DFT results

r2SCAN+rVV10//rev-vdW-DF2 predicts that the reaction cod* → cyclo[CCH2CH2CHCHCH2CH2CH]* + H* on Al-terminated θ-CuAl2(001) (cod: 1,5-cyclooctadiene) (remark: not checked against measurements) has a reaction energy (each species adsorbed separately) of 0.35 eV.
RPBE//rev-vdW-DF2 predicts that the reaction SiH2SiH2* → 2 SiH2* on Si-terminated tetragonal MoSi2(112) (remark: not checked against measurements) has a reaction energy (each species adsorbed separately) of 0.10 eV.
r2SCAN+rVV10//rev-vdW-DF2 gives the elementary step OSiO* + * → SiO* + O* on Ru(0001) (remark: not checked against measurements) a reaction energy (each species adsorbed separately) of -0.19 eV.
r2SCAN+rVV10 gives the reaction O-H* + MoCp2H2 → O-MoH2(C5H5)* + CpH (MoCp2H2 = bis(cyclopentadienyl)dihydridomolybdenum) on amorphous SiO2 surface bearing 4.1 OH groups per nm² (slab cell with a surface area of 1.45 nm²) (remark: not checked against measurements; one patch of a glass that a learned potential made; the reference surface relaxed to a lower form; the slab has a lower form) a reaction energy (from the separated reactants to the adsorbed products) of -0.47 eV, a reaction energy (from the separated reactants to the separated products) of 1.22 eV and a desorption energy of the gaseous product of 1.69 eV.
optB88-vdW//r2SCAN+rVV10 gives the reaction [C6H5O]* + MoCl5 → Cl* + [C6H5O]MoCl4 at a full inhibitor layer of phenol (bound by phenol + OH* → C6H5O* + H2O; 3.6 per nm²) on amorphous Al2O3 surface bearing 7.2 OH groups per nm² (slab cell with a surface area of 1.11 nm²) (remark: not checked against measurements; one patch of a glass that a learned potential made; the slab has a lower form) a reaction energy (from the separated reactants to the separated products) of 0.69 eV.
RPBE//rev-vdW-DF2 gives the elementary step CoCl2* + Zn* → CoCl* + ZnCl* on Co(0001) (remark: this method puts whole depositions too far uphill) a reaction energy (each species adsorbed separately) of -0.36 eV.
rev-vdW-DF2 predicts that the reaction MoHCp(CO)2* → MoH(CO)2* + (Cp)* on Mo(110) (remark: this method puts whole depositions too far uphill) has a reaction energy (each species adsorbed separately) of 0.23 eV.
r2SCAN+rVV10//rev-vdW-DF2 gives the C2H4_ads → CH2CH_ads + H_ads step on the Ru/Si-terminated surface of CsCl-type RuSi(110) (remark: not checked against measurements) a reaction energy (each species adsorbed separately) of 0.23 eV.